Ca2Pd2Si in Fdd2 by r2SCAN meta-GGA → bulk modulus 69 GPa
TlGdZnS3 in Cmcm by r2SCAN+rVV10 → NN Zn–S separation 2.30 angstrom, NN Gd–S separation 2.76 angstrom, NN Tl–S separation 3.26 angstrom
TiIr2Cu in P4/mmm by r2SCAN meta-GGA → mean imaginary dielectric constant ε₂ due to interband transitions at wavelengths of 800 to 2500 nm 34
Hg2GeSe4 in I-4 by r2SCAN+rVV10 → selenium 4p band centre (filled states only, valence band top at zero) -2.42 eV
Cu2C4N2H4SI2 in P-1 by r2SCAN+rVV10 → NN Cu–I separation 2.56 angstrom
ScZnAl2 in P4/mmm by r2SCAN meta-GGA → atomic volume 16.8 Å³/atom
ZnNb4Te8 in F-43m by r2SCAN+rVV10 → formation energy -0.53 eV atom⁻¹
Sc3Pt3CuGe2 in P-62m by r2SCAN meta-GGA → abs. cross section per particle volume (small sphere in water, 400–700 nm) 15 μm²/μm³, abs. cross section per particle volume (small sphere in water, 700–1350 nm) 6.5 μm²/μm³
HfRhPtGa in I-4m2 by r2SCAN meta-GGA → bulk modulus 206 GPa
Zr2Zn2Ga in P4/mbm by r2SCAN meta-GGA → electric field gradient Vzz at Zr -10.3 ×10²¹ V/m², EFG asymmetry (Zr) 0.37, size of the Zr NMR quadrupolar coupling CQ 43.8 MHz, highest-frequency Zr NQR line 12.8 MHz, electric field gradient Vzz at Zn -5.39 ×10²¹ V/m², EFG asymmetry (Zn) 0.73
Zr4C2SbS in P-6m2 by r2SCAN meta-GGA → elastic stiffness constant C11 228 GPa, elastic stiffness constant C12 118 GPa, elastic stiffness constant C13 109 GPa, elastic stiffness constant C33 273 GPa, elastic stiffness constant C44 118 GPa
BaNiAtO6 in C2 by r2SCAN+U → distance to the convex hull 62 meV/atom, D_calc 6.00 g cm⁻³, spin-orbit-corrected formation energy per atom -1.116 eV atom⁻¹
La2Rh4GeP3 in P-4m2 by r2SCAN meta-GGA → worst-axis ρ0λ 49.9 ×10⁻¹⁶ Ω m², transport spin polarization Pt 4 %
YSc2MgGa4 in R-3m by r2SCAN meta-GGA → Y 4d orbital occupancy per atom 2.3, centre of gravity of the occupied Y 4d states with respect to the Fermi energy -2.39 eV, Sc 3d orbital occupancy per atom 1.9, centre of gravity of the occupied Sc 3d states with respect to the Fermi energy -2.01 eV, Ga 4s orbital occupancy per atom 1.3, centre of gravity of the occupied Ga 4s states with respect to the Fermi energy -6.49 eV
Y2MgNi2 in Cmmm by r2SCAN meta-GGA → ε″ (interband, 0.5 eV) 61, ε″ (interband, 0.75 eV) 48, ε″ (interband, 1 eV) 32, ε″ (interband, 1.25 eV) 26, ε″ (interband, 1.5 eV) 24, ε″ (interband, 2 eV) 16
EuGe2-type calcium disilicide in P-3m1 by r2SCAN meta-GGA → ⟨q_Bader⟩(Ca) 1.36 e, ⟨q_Bader⟩(Si) -0.68 e
Hf2Mn in Cmcm by r2SCAN meta-GGA → density of states at the Fermi level with spin-orbit coupling 0.61 per eV per atom, E_coh with spin-orbit coupling 5.10 eV atom⁻¹
Ca2CoRhN2 in Pmmm by r2SCAN meta-GGA → plasma frequency 3.49 eV, r.m.s. Fermi speed 4.71 ×10⁵ m/s, resistivity–mean free path product (ρλ) 21.2 ×10⁻¹⁶ Ω m², minimum plasma frequency 1.37 eV, maximum plasma frequency 5.35 eV, ρλ along the most favorable axis 10.6 ×10⁻¹⁶ Ω m²
zinc selenite in Pnma by r2SCAN meta-GGA → G 46.4 GPa, E-modulus 119 GPa, Poisson's ratio ν 0.29, D_calc 5.57 g cm⁻³, bulk modulus 94.1 GPa, universal elastic anisotropy index 0.07; vs experimental value: ZnSeO3 (α): density = 3.94 g/cm³
CaRh2Ge2 in P4/nmm by r2SCAN meta-GGA → L* 79, a* 7, colour coordinate b* 7, CIELAB chroma C* 10
Li6Co2O7 in P-1 by r2SCAN+U → average cobalt spin moment with its induced spin polarisation included 1 μB
SrYPd10 in Pmmm by r2SCAN meta-GGA → abs. cross section per particle volume (small sphere in water, 400–700 nm) 18 μm²/μm³, abs. cross section per particle volume (small sphere in water, 700–1350 nm) 4.6 μm²/μm³
RhIrIn2 in Fm-3m by r2SCAN meta-GGA → Rh 4d orbital occupancy per atom 8.5, centre of gravity of the occupied Rh 4d states with respect to the Fermi energy -2.61 eV, Ir 5d orbital occupancy per atom 8.2, centre of gravity of the occupied Ir 5d states with respect to the Fermi energy -2.85 eV, In 5s orbital occupancy per atom 0.9, centre of gravity of the occupied In 5s states with respect to the Fermi energy -7.28 eV
BaSrCa2Pt in P4/mmm by r2SCAN meta-GGA → plasma frequency 2.74 eV, r.m.s. Fermi speed 4.19 ×10⁵ m/s, resistivity–mean free path product (ρλ) 30.3 ×10⁻¹⁶ Ω m², minimum plasma frequency 2.58 eV, maximum plasma frequency 2.81 eV, ρλ along the most favorable axis 30.2 ×10⁻¹⁶ Ω m²